formula; case; functional; remark; result
isolated Rh⁰–Os⁰ atom pair; lowest electronic state found, head-on collision, by centre-of-mass energy; scalar-relativistic r²SCAN; not checked against measurements; "distance of closest approach (at 300 eV) 0.955 Å; distance of closest approach (at 1000 eV) 0.728 Å; distance of closest approach (at 3000 eV) 0.536 Å"
isolated Pd⁰–I⁰ atom pair; lowest electronic state found, head-on collision, by centre-of-mass energy; scalar-relativistic PBE0; not checked against measurements; "distance of closest approach (at 1000 eV) 0.721 Å; distance of closest approach (at 3000 eV) 0.521 Å"
isolated Sb⁰–Te⁰ atom pair; lowest electronic state found, head-on collision, by centre-of-mass energy; scalar-relativistic ωB97M-V; not checked against measurements; "distance of closest approach (at 1 eV) 2.054 Å; distance of closest approach (at 3 eV) 1.971 Å; distance of closest approach (at 10 eV) 1.799 Å; distance of closest approach (at 30 eV) 1.565 Å; distance of closest approach (at 100 eV) 1.266 Å; distance of closest approach (at 300 eV) 1.008 Å"
isolated Al⁰–Sc⁰ atom pair; lowest electronic state found, head-on collision, by centre-of-mass energy; scalar-relativistic PBE0; not checked against measurements; "distance of closest approach (at 1 eV) 1.983 Å; distance of closest approach (at 3 eV) 1.803 Å; distance of closest approach (at 10 eV) 1.485 Å; distance of closest approach (at 30 eV) 1.214 Å; distance of closest approach (at 100 eV) 0.929 Å; distance of closest approach (at 300 eV) 0.647 Å"